DFT results

| compound | system | method | shortest distance from the molecule's Mo to the surface's H [Å] | net Bader charge of the adsorbed molecule [e] |
|---|---|---|---|---|
| wurtzite-structure (B4) CoO(0001) with 5.7 bridging OH per nm², standing in for the native oxide of cobalt | bis(ethylbenzene)molybdenum adsorbed, surface cell area 1.40 nm² | r2SCAN+rVV10 | 2.87 | 0.03 |